DFT results

(111)-oriented Si surface capped with H atoms, reaction BCl3(g) + H* → BCl2* + HCl(g) (exchange with a surface group; the two bonds swap partners) at a surface Si atom, periodic cell with a 1.15 nm² cross section by HSE06-D3(BJ)//r2SCAN+rVV10 (remark: its k-points omit Γ, so the gap may be too wide) -> lowest unoccupied level of the slab (after the step, with any gaseous product gone, relative to vacuum) -3.68 eV
α-cristobalite SiO2(101) with 4.9 F per nm², etch step (*O)SiF3 + HCl(g) → *OH + SiClF3(g) (HCl breaking the last Si-O back bond; once the site has reacted with 2 HF), 1.63 nm² cell by HSE06-D3(BJ)//r2SCAN+rVV10 -> lowest unoccupied level of the slab (after the step, with any gaseous product gone, relative to vacuum) -2.08 eV